gaseous [AlMe2(OiPr)]2, name: isopropoxodimethylaluminium dimer by binary-encounter-Bethe (BEB) theory on G0W0 levels//ωB97X-D3(BJ) (remark: not checked against measurements) => total electron-impact ionization cross section at 10 eV 0.165 Å², total electron-impact ionization cross section at 12 eV 1.12 Å², total electron-impact ionization cross section at 15 eV 5.02 Å², total electron-impact ionization cross section at 20 eV 14.1 Å², total electron-impact ionization cross section at 30 eV 27.2 Å², total electron-impact ionization cross section at 50 eV 37.6 Å²
4H-silicon carbide, Al-B pair (AlSi–BSi), 4H polytype, charge 0, on the Si site with 4 C at 1.88 to 1.89 Å and the Si site with 4 C at 1.89 to 1.90 Å, atom: B with 3 C at 1.60 to 1.66 Å, part of the defect by r²SCAN ΔSCF (remark: such values missed their lab check, which had only other elements; less sure, as charge may have moved towards the hole) => core-level B 1s binding-energy shift (relative to B on Si's site at charge -1) 0.61 eV, final-state (screening) part of the B 1s shift (relative to B on Si's site at charge -1) -0.02 eV
orthorhombic RhSi (rhodium silicide) (Pnma), vanadium diffusion by exchange with a vacancy, on Rh's site, paired with a vacancy of Rh, axes b < a < c by r2SCAN meta-GGA => Bader charge of V (at the transition state) 1.03 e, magnetic moment of V (at the transition state) 1.74 μB, relaxation volume (at the transition state) 1.2 Å³, shortest V-Si distance (at the transition state) 2.44 Å, shortest V-Rh distance (at the transition state) 2.80 Å
quartz-type germanium dioxide, Hf-N pair (HfGe–NO), in its lowest form at each charge by HSE06 hybrid DFT (remark: the pair may not be bound; not checked against measurements) => relaxation volume (charge 0) 21.0 Å³